Q: What does MS2 give for a sheet of MoReS4 (-0.5% uniaxial strain in its plane, at right angles to a shortest lattice vector)?
A: The electron work function is 4.60 eV.

Task: estimate the GGA-PBEsol result for an ultrathin sheet of TiSn$_2$S$_3$Se$_3$ (remark: doubtful).
Answer: electron work function 5.95 eV

Q: What does GGA-PBE give for an ultrathin sheet of TiZrNTe$_2$ (remark: doubtful)?
A: The electron work function is 4.34 eV.

Q: What does r²SCAN give for an ultrathin sheet of CrNbSe$_4$?
A: The electron work function is 5.28 eV.